DFT results

Ta8AlGaGe2 (P422), -2.4% biaxial strain in the (001) plane by PET-OMAD-S (machine-learned potential) -> softest optical mode frequency at q = 0 (negative if unstable) 86.61 cm^-1
MgB2Se2S2 (Cm) by r²SCAN+D3(BJ)-ATM (remark: doubtful) -> hole effective mass (harmonic mean over directions) 0.629 m₀
Cr1 Pt2 (Immm, #71) by hybrid DFT (HSE06) (remark: not the ground state; doubtful) -> calculated bandgap energy 0.00 eV
Heusler MnCo2Si, biaxial ε_∥ = +3%, (110) plane by hybrid DFT (HSE06) -> softest optical mode frequency at q = 0 (negative if unstable) 239.4 cm^-1
Bi4O7 (P-1), -1.5% biaxial strain in the (100) plane by DFT (r2SCAN) -> strain energy E_s 3.951 meV/atom, mean biaxial stress (tension positive) -2.774 GPa
Ag2 Rh1 Ti1 (I4/mmm, #139), at 1.5 GPa by DFT (r2SCAN) -> ΔV/V_0 -0.923 %
K2CdThTeS3 (Pm) by DFT (r2SCAN) -> V/N 29.7 Å³/atom
Ag1 Al1 Ni1 Ti1 (F-43m, #216), using the TiRhNiAl cell parameters by DFT (PBEsol) -> D(E) averaged from about 0.2 eV below to about 0.2 eV above E_F 0.515 states/eV per atom, average Fermi velocity 3.362 10⁵ m/s, largest atomic spin magnetic moment 0.000 μ_B, direction-averaged ω_p 3.483 eV, orientation-averaged ρλ product 14.83 10⁻¹⁶ Ω m²
Al3 Cu1 Ti2 (R-3m, #166), biaxial ε_∥ = +2.25%, (11-20) plane by DFT (r2SCAN) -> ε_⊥ (normal to the (11-20) plane) -1.021 %
Cd2 Pb4 S3 Se1 Te2 (Cm, #8) by hybrid DFT (HSE06) (remark: doubtful: it includes the strain energy of another functional's geometry) -> ΔH_mix relative to Pb2CdSe2Te (P3m1) and Pb2CdS2Te (P3m1) 3.385 meV/atom
Br4 S3 Se1 Zn4 (P1, #1) by HSEsol -> calculated lowest direct band-gap energy E_dir 3.215 eV
SrAg4Sb2 (R-3m), +2% uniaxial strain along [11-20] by hybrid DFT (HSE06) -> D(E) averaged from about 0.2 eV below to about 0.2 eV above E_F 0.087 states/eV per atom, strain energy E_s 2.012 meV/atom, tension-positive uniaxial stress 1.325 GPa